According to r2SCAN+rVV10//rev-vdW-DF2, the reaction Ti(CH3)Cl3* → Ti(CH2)Cl3* + H* on Si/Ti-terminated Ti5Si3(0001) (remark: this method puts whole depositions too far uphill; run without spin, with rev-vdW-DF2's change with spin added; the program warned about an electronic state) has a surface reaction energy ΔE, each adsorbate in its own cell of -1.30 eV.
According to r2SCAN with HSE06 band edges, Zn-site Pb (Pb_Zn) in zinc-blende ZnS (F-43m) (remark: such peaks were too low in GaN) has an emission peak energy for radiative electron capture in charge state +1 of 1.74 eV.
According to r2SCAN+rVV10, a surface Zr atom (bonded to 6 O, and to N of the adsorbate; 0.9 Å below the adsorbate-free surface's top heavy atom; one of 2 alike) beside intact adsorbed Sn(NMe2)4 on bare (-111) surface of monoclinic ZrO₂ (adsorption density 0.75 nm⁻²) has a Zr-O bond length (min) of 2.08 Å, a max. Zr-O bond distance of 2.37 Å and a bond length between surface Zr and adsorbate N of 2.31 Å.
According to r²SCAN, an O atom (bonded to 4 In; 3.22 Å from the defect) at an O vacancy (charge +2; the missing O was bonded to 3 In; nearest metals In at 2.3 Å, In at 2.5 Å, In at 3.2 Å, In at 3.6 Å and In at 3.7 Å) in In-Zn-O in the amorphous phase (In:Zn at. ratio 5:1) (remark: not checked against measurements; a learned potential made the glass; includes a lasting rearrangement of the glass; without the cell's charged background, about 0.2 eV higher per unit of positive charge; with the core hole its sign may differ) has an O 1s binding energy shift without final-state effects, relative to the O average in the defect-free film of -0.21 eV and an initial-state O 1s core-level binding energy shift relative to the same atom in the defect-free structure of 0.01 eV.
According to r²SCAN, a struck N lattice atom in GaN (P6₃mc) (wurtzite-type, 192-atom supercell at 0 K, one trajectory, recoil atom 4-fold coordinated by Ga, launched with 32.6 eV along [0.11 0.08 -0.19 -1], 10° from head-on with a bonding partner, Ga atom 1.9 Å along the launch line and 0.3 Å off it) (remark: not checked against measurements) has a highest potential energy of any trajectory frame, referenced to the ideal crystal of 26.22 eV.
At the r2SCAN-D4/SMD//B3LYP-D4 with no outer waters level, the aqueous conversion of [Mn(C2H8N2)(OH)(H2O)2]⁺ (distorted trigonal bipyramidal, sextet, ligand bound by 2 amine N) to [Mn(C2H8N2)(OH)(H2O)4]⁺ (octahedral, sextet, ligand bound by 1 amine N) (balanced by liquid water; ligand, in any protonation state: ethylenediamine) (remark: not checked against measurements) shows a standard Gibbs energy change (ΔG°, 25 °C) of 19.1 kJ/mol.
According to binary-encounter-Bethe (BEB) theory on G0W0 levels//ωB97X-D3(BJ), gaseous MoHF5 (name: pentafluorohydridomolybdenum) (remark: not checked against measurements) has a k_ion (Maxwellian electrons, kBT = 2 eV) of 3e-17 m³/s, a k_ion (Maxwellian electrons, kBT = 3 eV) of 4.9e-16 m³/s, a k_ion (Maxwellian electrons, kBT = 5 eV) of 5.5e-15 m³/s and a k_ion (Maxwellian electrons, kBT = 10 eV) of 4.4e-14 m³/s.
According to PBEsol ΔSCF on r2SCAN+rVV10 geometries, a Zr atom (in C9H17N2Zr; bonded to 2 N and 5 C, and to 2 O of the surface) of the adsorbed product of the step O-H* + ZrCp(NMe2)3 → O-Zr(C5H5)(NMe2)2* + HNMe2 on (-111)-oriented monoclinic HfO₂ with a hydroxylated surface holding 2.3 terminal OH, 2.3 bridged OH and 2.3 H₂O per square nanometre (adsorption density 0.76 nm⁻²) (remark: its lab check passed, but had no case like this; its calibration, in a metal, may not carry over; the product may have lower forms; less sure for a transition metal in a compound) has a Zr 3d5/2 BE (vs. E_vac of the adsorbate-free surface, one-point calibration to experiment) of 185.15 eV.
At the r2SCAN + harmonic transition-state theory level, an N vacancy near the interface of pseudomorphic Al0.25Ga0.75N on GaN(0001) (1.0 Å into the Al0.25Ga0.75N from interface 1, the Ga face, (0001), of GaN against Al0.25Ga0.75N, total charge +1, reaction: the N vacancy + H2 → 2 H on its cations) (remark: one path at one site in one model; only H's modes are counted; no tunnelling; not checked against measurements) shows a reverse H/D kinetic isotope effect at 125 °C of 1.5 and a reverse H/D kinetic isotope effect at 400 °C of 1.4.
According to rev-vdW-DF2, the band of the skeletal bend at N bonded to two C and Hf (mixed with the skeletal bend at Hf bonded to three N and two O; bend of OH bonded to Hf and Si; the 3rd highest in wavenumber of 3 such; one mode per cell) at the reacting site after the step O-H* + Hf(NEt2)4 → O-Hf(NEt2)3* + HNEt2 on (101)-oriented alpha-cristobalite SiO₂ with 4.9 Q3 Si-OH surface sites per nm² (supercell cross-section 1.6 nm²) (remark: not checked against measurements; the product may have lower forms) has an IR intensity per cell with the field normal to the surface of 2.4 km/mol.
According to HISS, an O vacancy near the interface of SiO2 on Si0.5Ge0.5(001) strained to Si (5.7 Å into the amorphous SiO2 from interface 1, total charge 0, reaction: Si-Si + HF → Si-F + H-Si) (remark: one path at one site in one model; not checked against measurements) has an energy of the transition state with respect to the neutral site plus free HF of 1.45 eV and an energy change from the isolated neutral site and gaseous HF to the final state of -2.91 eV.
According to GGA-PBEsol, a rutile (101) TiO₂/ZrO₂ SL (layer thicknesses of 2 and 2 cation planes, stress-free P21/c structure, axes labeled as in ideal rutile) (remark: the same calculation in PBEsol on the r2SCAN+rVV10 structure missed its lab check) has an optical dielectric constant along the a axis of 5.75, an ε∞ along b of 5.99 and an ε∞ along c of 6.67.
According to r²SCAN, Zn-site Ba (Ba_Zn) in MgZn₃Se₄ (P-43m) (chemically ordered alloy) has a no. of unpaired e⁻ (charge +1) of 1 and a no. of unpaired e⁻ (charge 0) of 0.0.
At the LAK on r2SCAN geometries level, an O atom (bonded to 1 Ga and 3 Zn; 3.99 Å from the defect) (the higher in coupling of 2 such) at an O vacancy (charge +2; the missing O was bonded to 2 Ga and 1 Zn; nearest metals Zn at 2.8 Å, Ga at 2.9 Å, Ga at 3.0 Å, Zn at 3.0 Å and Ga at 3.3 Å) in Ga-Zn-O in the amorphous phase (Ga:Zn at. ratio 1:2) (remark: such values missed their lab check; a learned potential made the glass; includes a lasting rearrangement of the glass) shows a NQCC C_Q for ¹⁷O of 2.99 MHz.
According to PBEsol ΔSCF on r2SCAN+rVV10 geometries, a C atom (bonded to 3 H and C; one of 3 alike) of intact adsorbed AlEt3 on clean anatase TiO₂(101) surface (adsorption density 0.86 nm⁻²) (remark: not checked against measurements; at best metastable, as a reacted form is lower) has a C 1s BE shift from gas-phase Et3Al (reference atom: C bonded to 3 H and C) of -0.89 eV.
At the r2SCAN + T-matrix and Boltzmann transport level, In-site Na (Na_In) in ZnInGaO₄ (R3m) (ordered model, charge q = 0, n_def = 1×10²⁰ cm⁻³) (remark: this method missed its lab check; the real, disordered material conducts heat much less well) shows a lattice thermal conductivity perpendicular to the c axis at 300 K of 17.6 W/mK and a c-axis lattice thermal conductivity κL at 300 K of 12.9 W/mK.